First-principles data

We ran HSE06 hybrid DFT on BaDyAgTe3 (space group Cmcm) (remark: 4f levels left out) and found that its theoretical bandgap is 1.31 eV.
We ran HSE06 hybrid DFT on Mg3Te2Se (space group Imm2) and found that its theoretical bandgap is 3.02 eV.
When Mn3ClF5 (space group Cm) is calculated with r²SCANh, the theoretical bandgap is 4.03 eV.
When BeZn2GeP2Se2 (space group P-4m2) is calculated with HSE06 hybrid DFT, the theoretical bandgap is 1.69 eV.
When K2MgS2 (space group Ibam) is calculated with HSE06 hybrid DFT, the theoretical bandgap is 3.86 eV.
We ran HSE06 hybrid DFT on ordered Sn0.3Ge0.5Si0.2O2 (space group Cmm2) and found that its theoretical bandgap is 3.62 eV.
When MgGa2SiAs4 (space group I-42m) is calculated with HSE06 hybrid DFT, the theoretical bandgap is 1.53 eV.
We ran HSE06 hybrid DFT on ordered Mg0.75Cd0.25S (space group R-3m) and found that its theoretical bandgap is 2.89 eV.